Calculated properties

When TlGeCl3 (P63) is calculated with DFT (r2SCAN), the magnetic moment is 0.0 μB per atom.
We ran DFT (r2SCAN) on TiAg2K2S4 (P42/mcm) and found that its magnetic moment is 0.0 μB per atom.